Computed values

1. gaseous SbH2(OEt), name: ethoxodihydridoantimony: binary-encounter-Bethe (BEB) theory on G0W0 levels//ωB97X-D3(BJ) (remark: not checked against measurements) total electron-impact ionization cross section Q_ion(70 eV) 13.1 Å², total electron-impact ionization cross section Q_ion(100 eV) 12.6 Å², total electron-impact ionization cross section Q_ion(200 eV) 9.77 Å², total electron-impact ionization cross section Q_ion(500 eV) 5.65 Å², total electron-impact ionization cross section Q_ion(1000 eV) 3.41 Å²
2. clean wurtzite ZnO(10-10), F atom (in F5Mo; bonded to Mo; F-Mo 1.83 Å) of reacted MoF6 (split into F5MoO (with O from the slab, on Zn) and F (on Zn)), adsorbed at an areal density of 0.75/nm²: r2SCAN+rVV10 (remark: other products may be lower) vertical distance above the highest heavy atom of the adsorbate-free surface 4.4 Å
3. a-Sc2O3, one N2 molecule, most favorable site in one cell, center to nearest glass atom 0.87 Å before insertion, shortest contact after insertion 2.30 Å for N–Sc: PBE0-D3(BJ) on r2SCAN+rVV10 geometries (remark: not checked against measurements; a learned potential made the glass; bonds of the glass change; for the intact gas, which may also react with the glass) solution energy E_sol (gas-phase reference, negative = bound) 2.09 eV
4. H interstitial in the interfacial region of HfO2 on In-terminated (001) InP, 4.5 Å into the InP from interface 2, the lower cation-terminated (001) face of InP against HfO2, bonded to 1 H at charge +1, bonded to 1 In at charge -1: HSE (remark: one site in one model; a metastable level; its depth differs with its charge; this method missed its lab check; includes rebonding) Franck–Condon (vertical) charge transition level, 0 → -1, above the InP valence band edge 1.87 eV, relaxation energy after the vertical transition from charge 0 to -1 0.84 eV, Franck–Condon (vertical) charge transition level, -1 → 0, above the InP valence band edge -0.22 eV, relaxation energy after the vertical transition from charge -1 to 0 1.25 eV, mass-weighted distortion ΔQ (0/-1) 16.4 amu^½ Å
5. wurtzite AlN (space group P63mc, no. 186), P_Al, total magnetization (μB): 1 for q = +1, 0 for q = 0, metastable minimum for q = 0: HSE (remark: one charge is never the lowest (negative U)) donor level (0/+1) above E_v 3.51 eV, donor level (0/+1) below E_c 2.08 eV
6. pristine Pt(111), surface Pt atom (bonded to 9 Pt, and to Co of the adsorbate; level with the adsorbate-free surface's top heavy atom) beside the adsorbed product of the step CoCp(CO)2 → Co(C5H5)(CO)* + CO*, adsorbed at an areal density of 0.94/nm²: RPBE ΔSCF on r2SCAN+rVV10 geometries (remark: its lab check passed, but had no case like this; not fully relaxed in its magnetic state; the product may have lower forms) Pt 4f7/2 core-level binding energy (CLBE, Fermi-level reference, aligned to one measured peak) 71.07 eV, binding energy offset of the platinum 4f7/2 photoemission peak from the substrate's own peak 0.01 eV
7. a-Si3N4 slab carrying 4.3 F and 4.3 NH per nm² of surface, etch step (*N)2(*NH)SiF + HF(g) → (*N)2SiF2···*NH2 (HF adding across the Si-N back bond (to *NH)), initial Si coordination: F 1.59, N 1.69, N 1.80, N 1.84 Å, cell area 1.16 nm²: rev-vdW-DF2//r2SCAN+rVV10 (remark: r2SCAN+rVV10 missed its lab check on barriers; its edge-sharing tetrahedra may be unusually reactive; one patch of a glass that a learned potential made; one site of one small amorphous model; the surface is metastable, as it has a lower form) activation energy from the adsorbed state 1.66 eV, ΔE‡ measured from the separated reactants 1.19 eV
8. GaN (space group P63mc), ordered alloy with Al on 1 of 8 Ga sites, wurtzite structure, neutral Ga7AlN8 cell of symmetry P3m1, in tension along [0001], other stresses relaxed: r²SCAN Cauchy stress at 1% tensile strain 3.65 GPa, Cauchy stress at 2.5% tensile strain 9.20 GPa, Cauchy stress at 5% tensile strain 17.7 GPa, Cauchy stress at 7.5% tensile strain 25.3 GPa, Cauchy stress at 10% tensile strain 31.4 GPa, Cauchy stress at 12.5% tensile strain 35.0 GPa